Computed values

Formula, Space group, System, experiment, Theory, Remark, Result
WMoO6, R3m, +2% uniaxial strain along [0001], -, AM05, -, strain energy 2.249 meV per atom; uniaxial normal stress (compression negative) 2.869 GPa
NaInS₂, R3̄m, -, band gap 2.3 eV, HSEsol, -, computed bandgap 2.74 eV
CaMgHf₂O₆, Imm2, -, -, DFT-r2SCAN, -, cell volume per atom 12.2 Å^3/atom
Ir₅Pt, Cmmm, -1% equibiaxial strain in (001), -, WC, -, electronic density of states near the Fermi level (within about 0.2 eV) 0.998 states/eV per atom
LaAgZnSb₂, P3m1, -, -, DFT-r2SCAN, -, formation enthalpy -0.62 eV atom⁻¹
ordered Mg₀.₂₅Cd₀.₂₅Zn₀.₅Se, Amm2, -, -, DFT-PBEsol, -, computed minimum direct energy gap 1.130 eV
IrPt₂Al₂, P3̄m1, 10 GPa, -, DFT-HSE06, -, cell volume per atom 14.4 Å^3/atom
VRh, Cmmm, +4.5% equibiaxial strain in (100), -, HISS, -, electronic density of states near the Fermi level (within about 0.2 eV) 0.329 states/eV per atom; mean magnitude of the group velocity on the Fermi surface 2.614 10⁵ m/s; strain energy 80.08 meV per atom; ⟨σ∥⟩ (tension positive) 19.88 GPa
MgTe, F-43m, +1% uniaxial strain along [001], "unstrained MgTe (zincblende, F-43m): band gap 3.4 eV (direct, low temperature)", DFT-r2SCAN, -, computed bandgap 3.08 eV
ScZrRuCo, P4mm, -1.2% equibiaxial strain in (100), -, DFT-r2SCAN, -, cell volume per atom 15.9 Å^3/atom
V₄S₃O₃, C2, -, -, DFT-r2SCAN, without LO-TO splitting, highest Γ-point phonon frequency 530 1/cm
SrLaAuSTe₂, Cmcm, +0.8% equibiaxial strain in (001), -, DFT-r2SCAN, -, d_max from Au to its first coordination shell 2.768 Å; εzz (z normal to the (001) plane) -0.487 %
Al₂GaB₆, R3̄m, -, -, DFT-r2SCAN, -, a-axis lattice constant 5.226 Å; lattice constant c 10.02 Å; mass density 3.963 g/cm^3; mean NN distance 1.961 Å
Sc₂Sn₂O₇, C2/m, -, -, DFT-r2SCAN, -, cell volume per atom 14.4 Å^3/atom
Fe₅Si, Cmmm, -, -, PBEsol+DMFT, -, largest persistent d-electron local moment in the paramagnet 2.185 μB; largest equal-time local magnetic moment of any d shell 2.530 μB
Hg₄BeSe₄Te, Imm2, -, -, DFT-HSE06, -, computed minimum direct energy gap 0.203 eV
LiGaSi, P63/mmc, -, -, PET-MAD-S 1.6 (machine-learned potential), -, formation enthalpy -0.13 eV atom⁻¹
KLi₂F₃, I4/mmm, -, -, DFT-HSE06, doubtful: the cell is unstable against strain in DFT, elastic stiffness constant C11 58.71 GPa; elastic stiffness constant C12 94.35 GPa; elastic stiffness constant C13 15.33 GPa; elastic stiffness constant C33 89.01 GPa; elastic stiffness constant C44 18.75 GPa
ordered MgSe₀.₄Te₀.₆, R3m, -, -, Hartree-Fock, -, cell volume per atom 32.3 Å^3/atom
ordered In₀.₂₅Ga₀.₂₅Al₀.₅P, Amm2, -, -, DFT-PBEsol, -, computed bandgap 1.29 eV
TiTa2W3, Amm2, -, -, TPSS, -, electronic density of states near the Fermi level (within about 0.2 eV) 0.940 states/eV per atom
KNbO₃, Amm2, -, -, DFT-HSE06, -, computed bandgap 3.43 eV
GaBiSe, P21/m, -, -, HSE06+D3(BJ), -, lowest q = 0 optical phonon frequency ν_opt (minus sign if imaginary) 41.98 1/cm
HfSSe, P3m1, 6 GPa, -, evGW0@r2SCAN, -, computed minimum direct energy gap 1.956 eV
ZrTiNbPd, Cmm2, -, -, DFT-HSE06, -, cell volume per atom 17.8 Å^3/atom
LiFe₂Si, Fm3̄m, -, -, DFT-HSE06, doubtful, formation enthalpy -0.02 eV atom⁻¹
ordered Cs₀.₅Rb₀.₅AuBrF₂, Cm, -, -, WC, doubtful: it relaxed to a cell whose proportions differ from the given one's by over 8%, cell volume per atom 24.7 Å^3/atom
Na₅CuSb₂, R3̄m, -, -, DFT-HSE06, -, computed minimum direct energy gap 1.390 eV
Ni3PdZn8, Pm-3m, -, -, DFT-PBEsol, -, lowest q = 0 optical phonon frequency ν_opt (minus sign if imaginary) 62.30 1/cm
ordered In₀.₂₅Al₀.₇₅As₀.₂₅Sb₀.₇₅, R3m, -, -, CAM-B3LYP+SOC, -, computed bandgap 3.34 eV
CaMg3P2N6, P1, -, -, DFT-PBEsol, -, formation enthalpy -1.05 eV atom⁻¹
PbCd₄SeTe₄, I4/mmm, -, -, DFT-HSE06, -, formation enthalpy -0.43 eV atom⁻¹